{"compound": "cubic SrTaO₃", "method": "PBEsol", "remark": "doubtful", "DOS within ~0.2 eV of E_F [states/eV per atom]": 0.225}
{"compound": "Ni-Sn-Bi compound Ni₃Sn₂Bi₂", "space_group": "C2/m", "system": "+3% (001) biaxial strain", "method": "WC", "DOS within ~0.2 eV of E_F [states/eV per atom]": 0.523, "strain energy [meV per atom]": 13.90, "mean biaxial stress (tension positive) [GPa]": 3.654}
{"compound": "vanadium zinc germanide (VZn₂Ge)", "space_group": "P4/mmm", "method": "PBE", "DOS within ~0.2 eV of E_F [states/eV per atom]": 0.880, "⟨v_F⟩ [10⁵ m/s]": 2.843, "spin polarization around the Fermi energy [%]": 58.49, "largest atomic spin magnetic moment [μB]": 0.867}
{"compound": "Au-In compound Au₂In", "space_group": "Amm2", "system": "+1.5% (001) biaxial strain", "method": "PBE", "DOS within ~0.2 eV of E_F [states/eV per atom]": 0.282, "mean biaxial stress (tension positive) [GPa]": 0.814}
{"compound": "VSi₃C₄", "space_group": "P3m1", "system": "in the unit cell of ZrSi₃C₄", "method": "LDA", "remark": "doubtful", "DOS within ~0.2 eV of E_F [states/eV per atom]": 0.300, "spin polarization around the Fermi energy [%]": -8.73}
{"compound": "Ta-Nb-Ga compound TaNbGa₆", "space_group": "P4/mmm", "method": "r2SCAN", "DOS within ~0.2 eV of E_F [states/eV per atom]": 0.132}
{"compound": "Ru₃Pd₂Ge₂Si₃", "space_group": "Cmmm", "system": "under 4.5 GPa pressure", "method": "WC", "DOS within ~0.2 eV of E_F [states/eV per atom]": 0.309}
{"compound": "zincblende SnGe", "method": "r2SCAN+SOC", "remark": "doubtful", "DOS within ~0.2 eV of E_F [states/eV per atom]": 0.014}
{"compound": "sodium scandium arsenide (Na₃ScAs₂)", "space_group": "Cmmm", "system": "under 8 GPa pressure", "method": "PBEsol", "DOS within ~0.2 eV of E_F [states/eV per atom]": 0.341}
{"compound": "tantalum tin selenide (TaSnSe₄)", "space_group": "P3̄m1", "system": "+1.5% (0001) biaxial strain", "method": "PBE+D3(BJ)", "DOS within ~0.2 eV of E_F [states/eV per atom]": 0.367, "strain energy [meV per atom]": 4.511, "mean biaxial stress (tension positive) [GPa]": 2.057}
{"compound": "lanthanum iron aluminum oxide (La₂FeAlO₆)", "space_group": "R3̄", "system": "-1.5% [0001] uniaxial strain", "method": "PBEsol", "DOS within ~0.2 eV of E_F [states/eV per atom]": 0.825, "spin polarization around the Fermi energy [%]": -33.98, "uniaxial stress (+ tensile, − compressive) [GPa]": -1.235}
{"compound": "Co2Ni3Cu2", "space_group": "R3m", "system": "-3% biaxial strain in the (0001) plane, other dimensions held", "method": "PBE", "DOS within ~0.2 eV of E_F [states/eV per atom]": 0.936, "spin polarization around the Fermi energy [%]": -61.65, "largest atomic spin magnetic moment [μB]": 1.719, "strain energy [meV per atom]": 31.59, "mean biaxial stress (tension positive) [GPa]": -16.53}
{"compound": "Heusler TiNi₂In", "system": "+1.5% (001) biaxial strain", "method": "LDA", "DOS within ~0.2 eV of E_F [states/eV per atom]": 0.843, "⟨v_F⟩ [10⁵ m/s]": 2.735, "strain energy [meV per atom]": 2.891, "mean biaxial stress (tension positive) [GPa]": 2.287}
{"compound": "Ta2NbGe3", "space_group": "P-3m1", "method": "PBEsol", "DOS within ~0.2 eV of E_F [states/eV per atom]": 0.652, "G_H [GPa]": 67.73, "VRH Young's modulus [GPa]": 178.3, "elastic stiffness constant C11 [GPa]": 252.3, "elastic stiffness constant C12 [GPa]": 91.66, "elastic stiffness constant C13 [GPa]": 141.9}
{"compound": "SnCSi", "space_group": "C2/m", "method": "PBEsol", "DOS within ~0.2 eV of E_F [states/eV per atom]": 0.108}
{"compound": "CoSb₂Te₄", "system": "nanosheet, +1.5% in-plane biaxial strain", "method": "PBE", "DOS within ~0.2 eV of E_F [states/eV per atom]": 0.502, "spin polarization around the Fermi energy [%]": 66.67, "largest atomic spin magnetic moment [μB]": 0.948, "strain energy [meV per atom]": 3.384, "mean in-plane 2D stress (positive = tensile) [N/m]": 1.613}